First-principles data

compound  symmetry  functional  remark  result
trigonal Ni₂Co₃Ru  #156  LAK  -  net moment 1.30 μB/atom
TiNbMoSi6  P2  HSE  doubtful: it includes the strain energy of another functional's geometry  energy of formation -0.58 eV/atom